Q: What does r²SCAN+rVV10 give for ordered HgSe0.2S0.8 (space group P3m1, trigonal) (remark: with most of the surface rearranged)?
A: The ECS flatness is 1 and the average surface energy of the equilibrium crystal shape is 0.307 J/m^2.

Q: What does r²SCAN give for AlN?
A: The ECS flatness is 1, the fraction of the Wulff shape covered by the predominant {hkl} family is 38 %, the average surface energy of the equilibrium crystal shape is 2.76 J/m^2 and the E_f of a 5 nm nanoparticle is -1.398 eV/atom.

Q: What does r²SCAN+rVV10 give for β-NaFeO2-type LiGaS2?
A: The ECS flatness is 1.14, the fraction of the Wulff shape covered by the predominant {hkl} family is 25 % and the average surface energy of the equilibrium crystal shape is 0.71 J/m^2.

Q: What does r²SCAN give for MnNi6As (space group P4/mmm, tetragonal)?
A: The ECS flatness is 1.18, the particle elongation (Gibbs–Wulff construction) is 1, the sphericity of the Wulff shape is 0.93 and the E_f of a 5 nm nanoparticle is -0.006 eV/atom.

Q: What does r²SCAN give for InB3O6 (space group C2)?
A: The ECS flatness is 1.1.

Task: estimate the r²SCAN+rVV10 result for wurtzite ZnTe (space group P63mc).
Answer: ECS flatness 1 and average surface energy of the equilibrium crystal shape 0.47 J/m^2
In experiments on ZnTe (F-43m), the surface energy is 0.56 J/m² ((110) face, fracture energy, fracture experiments).

Task: estimate the r²SCAN result for BaY2NiO5 (space group Immm, orthorhombic).
Answer: ECS flatness 1.01, average surface energy of the equilibrium crystal shape 1.15 J/m^2 and E_f of a 5 nm nanoparticle -2.929 eV/atom

Q: What does r²SCAN give for Bi2MgTiO6 (space group R3)?
A: The ECS flatness is 1.

Q: What does r²SCAN give for Bi14CrO24 (space group P1, triclinic) (remark: with most of the surface rearranged)?
A: The ECS flatness is 1.01 and the fraction of the Wulff shape covered by the predominant {hkl} family is 23 %.

Task: estimate the r²SCAN+rVV10 result for Cs2AgVS4 (space group Fddd).
Answer: ECS flatness 1.03, fraction of the Wulff shape covered by the predominant {hkl} family 36 %, average surface energy of the equilibrium crystal shape 0.27 J/m^2 and E_f of a 5 nm nanoparticle -1.091 eV/atom

Q: What does r²SCAN give for Nd2SbO2 (space group I4/mmm, tetragonal)?
A: The ECS flatness is 1, the E_f of a 5 nm nanoparticle is -2.708 eV/atom, the sphericity of the Wulff shape is 0.90 and the A({001})/A_total from the Wulff construction is 0.0 %.

Q: What does r²SCAN give for Ti5CoSb2 (space group I4/mcm, tetragonal) (remark: with most of the surface rearranged)?
A: The ECS flatness is 1, the average surface energy of the equilibrium crystal shape is 1.387 J/m^2 and the E_f of a 5 nm nanoparticle is -0.281 eV/atom.

Task: estimate the r²SCAN+rVV10 result for Zn3Al2Se6 (space group R3, rhombohedral) (remark: with most of the surface rearranged).
Answer: ECS flatness 1 and fraction of the Wulff shape covered by the predominant {hkl} family 30 %

Task: estimate the r²SCAN+rVV10 result for ZnInAsSe (space group Pmn21).
Answer: ECS flatness 1.17